First-principles data

tetragonal RhNi2Al3 intermetallic (P4/mmm, #123), (1 0 1) slab, 13.8 Å film; DFT-PBEsol; electronic density of states near the Fermi level (within about 0.2 eV): 0.449 states/eV per atom
monoclinic TlInF3 (thallium indium fluoride) (C2/m, #12), (0 1 0) slab, 8.7 Å film; DFT-r2SCAN; EA: 3.14 eV
HfFeRhAl intermetallic, (110) surface slab, about 9 Å thick, with In for the outermost Al; DFT-PBEsol; magnetization M: 0.16 μB per atom
Y3ScRh4Te4 (P-43m); DFT-HSE06; formation energy referenced to the F-43m phases of ScRhTe and YRhTe: 6.26 meV atom⁻¹
monoclinic Ag2Sn intermetallic (C2/m, #12), As_Sn, 1 in 12; DFT-r2SCAN; electronic density of states near the Fermi level (within about 0.4 eV): 0.308 states/eV per atom
trigonal LaYGa2Al2 intermetallic (P-3m1, #164), neutral La_i, 24-atom cell, from the pure elements; DFT-PBEsol; formation energy: 1.49 eV
trigonal TiZr3SeTe7 (P3m1, #156), neutral Vac_Te (site 4 of 7), 36-atom cell; MS-PBEl; electronic density of states near the Fermi level (within about 0.4 eV): 0.479 states/eV per atom
tetragonal Rh8Ni intermetallic (I4/mmm, #139); DFT-r2SCAN; average volume per atom: 13.4 A^3/atom
AlB2-type HfB2 (P6/mmm); DFT-PBEsol; electronic density of states near the Fermi level (within about 0.4 eV): 0.097 states/eV per atom
tetragonal Ba2IrZnN (barium iridium zinc nitride) (P4/mmm, #123); DFT-HSE06 (remark: doubtful: it includes the strain energy of another functional's geometry); enthalpy of formation: -0.42 eV/atom
rhombohedral GaAlO2 (gallium aluminum oxide) (R-3m, #166), F_O, 1 in 14; DFT-r2SCAN; calculated HOMO-LUMO gap: 0.000 eV
tetragonal Ti2Ge (titanium germanide) (I4/mcm, #140), In_Ge, 1 in 8; DFT-r2SCAN; electronic density of states near the Fermi level (within about 0.4 eV): 0.654 states/eV per atom
orthorhombic Cu2PbSr3O4F4 (Amm2, #38); SevenNet-l3i5 (machine-learned potential); bulk elastic modulus: 85 GPa
orthorhombic Ba2MgBi2 intermetallic (Cmc2_1, #36), (1 0 0) slab, 7.5 Å film; DFT-PBEsol; work function Φ: 3.38 eV
orthorhombic magnesium silicon nitride, Pd_Si, 1 in 8; DFT-r2SCAN; net magnetic moment of the simulation cell (spin only): 1.999 μ_B; maximum spin magnetic moment on a single atom: 0.812 μ_B
trigonal Mg3Ag2Ga4Al2 intermetallic (P-3m1, #164); DFT-HSE06 (remark: doubtful: it includes the strain energy of another functional's geometry); enthalpy of formation: -0.07 eV/atom
PrSF (P4/nmm), O substituting for F, 25% O; DFT (LDA); net magnetic moment of the simulation cell (spin only): 7 μ_B; maximum spin magnetic moment on a single atom: 1.794 μ_B
KScSe2 (potassium scandium selenide), (11-20) surface slab, about 14 Å thick (on the ordered crystal's own axes), with Ag for the outermost K; DFT-HSE06; calculated electronic band gap: 2.22 eV
cubic RbUO3 (rubidium uranium oxide) (Pm-3m, #221), Na_Rb, 1 in 8; Hartree-Fock; net magnetic moment of the simulation cell (spin only): 8 μ_B; maximum spin magnetic moment on a single atom: 0.904 μ_B
LaCN2F, (110) surface slab, about 13 Å thick (on the ordered crystal's own axes), with Cl for the outermost F; DFT-PBEsol; average distance from each atom to its closest neighbor: 1.712 Å; thickness excluding van der Waals radii: 13.28 Å; distance from a substituent to the closest unsubstituted atom of the slab: 2.791 Å
cubic BaCaZnIn intermetallic (F-43m, #216); DFT-r2SCAN; stiffness matrix element C44: 21.18 GPa; polycrystalline Poisson's ratio ν (Hill average): 0.270; polycrystalline longitudinal sound velocity: 3.298 km/s; transverse elastic wave velocity in the polycrystal: 1.853 km/s; Debye temperature from elastic wave velocities: 193.7 K
PdSnSe3 (C2/m), neutral Sn vacancy, 30-atom cell, from the pure elements; rVV10 (remark: doubtful); formation energy: 2.73 eV
hexagonal Cd2ZnS3 (cadmium zinc sulfide) (P6_3mc, #186), (10-10) slab, 6.9 Å film; DFT-r2SCAN; EA: 3.99 eV
monoclinic Sn3Si13 (tin silicide) (Cm, #8); MS-PBEl; calculated largest gap near E_F: 0.499 eV; calculated HOMO-LUMO gap: 0.499 eV
monoclinic MnC6N6H8O2 (C2/m, #12); DD-RSH-CAM; calculated largest gap near E_F: 7.961 eV; calculated HOMO-LUMO gap: 7.961 eV; maximum spin magnetic moment on a single atom: 4.542 μ_B
orthorhombic Ti2Zn3Al3 intermetallic (Pmmm, #47), neutral Vac_Zn (next to 6 Al, 4 Ti and 2 Zn), 32-atom cell; DFT-r2SCAN; average nearest-neighbor outward relaxation at the defect site: -0.016 Å; max. displacement of host atoms: 0.056 Å
cubic MgTaIrZn intermetallic (F-43m, #216); DFT (LDA) (remark: doubtful: it includes the strain energy of another functional's geometry); enthalpy of formation: -0.33 eV/atom
rhombohedral SrCuBi intermetallic (R3m, #160), (11-20) slab, 4.6 Å film; DFT-r2SCAN; work function Φ: 2.48 eV
monoclinic KCuH2 (potassium copper hydride) (C2/m, #12), (1 1 0) slab, 16.6 Å film; PBEsol+D3(BJ); IP: 3.14 eV
ZrPtSe2Te2 (P3m1), Sb substituting for Se (next to 3 Zr), 1 in 8; r2SCAN+SOC (remark: doubtful: it includes the strain energy of another functional's geometry); ΔE_sub: 2.04 eV
orthorhombic Ba2ZnSi3 (barium zinc silicide) (Fmmm, #69), Al_Zn, 1 in 4; DFT-HSE06; electronic density of states near the Fermi level (within about 0.4 eV): 0.359 states/eV per atom
monoclinic Sn2Cd4SeS7 (Pm, #6); r2SCANh (remark: doubtful: it includes the strain energy of another functional's geometry); formation energy referenced to the I-42m phases of Cd2SnSe4 and Cd2SnS4: 1.459 meV atom⁻¹